Calculated properties

## cubic SrZr$_3$O$_4$F$_6$ (space group No. 225)
DFT-r2SCAN results
r2SCAN gap without the coupling: 5.23 eV

## monoclinic C$_{20}$H$_{14}$F$_2$ (space group No. 14)
DFT-r2SCAN results
r2SCAN gap without the coupling: 2.54 eV

## monoclinic C$_8$H$_8$CdN$_4$S$_2$ (space group No. 15)
DFT-r2SCAN results
r2SCAN gap without the coupling: 3.63 eV

## NaAu2PSe4 (space group I222)
DFT-r2SCAN results
r2SCAN gap without the coupling: 1.13 eV